Simulation summary

[PBEsol] NdThNi4 intermetallic (P6/mmm, hexagonal): bulk modulus B0 = 114 GPa
[r2SCAN+rVV10] Pt2Ga2Al (P3m1): bulk modulus B0 = 170 GPa
[r2SCAN+rVV10] AsCoS (P2_13, cubic): bulk modulus B0 = 148 GPa
[r²SCAN] Sc3WRu4 (R-3m): bulk modulus B0 = 192 GPa
[r²SCAN] OPScZn (R-3m, rhombohedral): bulk modulus B0 = 112 GPa
[r²SCAN] Ruddlesden–Popper O10Sr4V3: bulk modulus B0 = 169 GPa
[r²SCAN] CaGeLu2Rh2Si2 (Cmcm, orthorhombic): bulk modulus B0 = 99 GPa
[r²SCAN] LiTiRhGe (F-43m): bulk modulus B0 = 154 GPa
[r²SCAN] Pt3Ag2Au4 intermetallic (Cm, monoclinic): bulk modulus B0 = 173 GPa
[r²SCAN] GaInLi2Mg12S16 (P4/mmm, tetragonal): bulk modulus B0 = 75 GPa
[r²SCAN] GaS (gallium sulfide) (R-3m, rhombohedral): bulk modulus B0 = 25 GPa; vs observed: GaS (P63/mmc): bulk modulus 37 GPa
[r²SCAN] TaVC2 (R-3m): bulk modulus B0 = 291 GPa
[r²SCAN] La2O3S2Si (I4/m, tetragonal): bulk modulus B0 = 96 GPa
[r2SCAN+rVV10] BaLu2Sn2Se (Pmmn): bulk modulus B0 = 61 GPa
[r²SCAN] BaAcCu4 intermetallic (C2/m, monoclinic): bulk modulus B0 = 52 GPa
[r²SCAN] Fe2Al5 intermetallic (P6_3/mmc, hexagonal): bulk modulus B0 = 119 GPa
[r²SCAN] Co5Ge (cobalt germanide) (P-3m1, trigonal): bulk modulus B0 = 186 GPa
[r²SCAN] Ba2GaNbO6 (barium gallium niobium oxide) (P6_3/mmc, hexagonal): bulk modulus B0 = 152 GPa
[r²SCAN] C5OTi6 (P4/mmm, tetragonal): bulk modulus B0 = 258 GPa
[r2SCAN+rVV10] Ir2As (iridium arsenide) (Fm-3m, cubic): bulk modulus B0 = 268 GPa
[r²SCAN] Li3Nb2WO6 (lithium niobium tungsten oxide) (P-1, triclinic): bulk modulus B0 = 167 GPa
[r²SCAN] Y4Au3ZnPb4 intermetallic (P-43m, cubic): bulk modulus B0 = 72 GPa
[r²SCAN] alpha-LiAlO2 (R-3m): bulk modulus B0 = 161 GPa
[r2SCAN+rVV10] Li2O6PbTe (C2, monoclinic): bulk modulus B0 = 82 GPa